With HSE06 on r²SCAN geometries, we obtain for an O atom (bonded to 4 Zn; 3.18 Å from the defect) at an O vacancy (charge 0; the missing O was bonded to 2 In and 2 Zn; nearest metals In at 1.7 Å, Zn at 1.8 Å, In at 2.4 Å, Ga at 3.0 Å and Zn at 3.5 Å) in amorphous InGaZnO4 (remark: such values missed their lab check; a learned potential made the glass; includes a lasting rearrangement of the glass) a quadrupole coupling C_Q of ¹⁷O of 2.56 MHz.